DFT results

## AgIn3P2Te2 [#115], temperature: 300
HSE06 results
lattice thermal conductivity along c at 300 K by the Boltzmann equation in HSE06: 1.61 W/(m K)

## TbCuS2 [#14]
HSE06 results
remark: 4f levels left out
theoretical band gap: 2.18 eV